First-principles data

LDA (VWN) run on Al₃Ir₂Sc in P6/mmm finished: electronic DOS in a window of about ±0.2 eV centered on the Fermi energy = 0.601 states/eV per atom
HSE12 run on ZnCa₂NSb in P4/mmm finished: average volume per atom = 20.1 Å3/atom
HSE run on MgSe₂ in Pnnm (remark: without LO-TO splitting) finished: highest optical phonon frequency at Γ = 292 cm^-1
GGA-PBEsol run on ZnSnBr6 in R-3 finished: θD from elastic constants = 184.2 K
WC run on Co₂FeVTa₂ in C2/m finished: average volume per atom = 12.8 Å3/atom
PBEsol+D3(BJ) run on Al₂TeSSe in Cc finished: computed lowest direct band-gap energy E_dir = 2.092 eV
evGW@r²SCAN run on Se in C222₁ finished: computed energy gap = 2.66 eV; vs lab value: Se (grey selenium): band gap = 1.8 eV (300 K)
DFT-LDA run on AlMo in Cmmm, using the NbAl cell parameters finished: electronic DOS in a window of about ±0.2 eV centered on the Fermi energy = 0.808 states/eV per atom, average Fermi velocity = 5.742 10⁵ m/s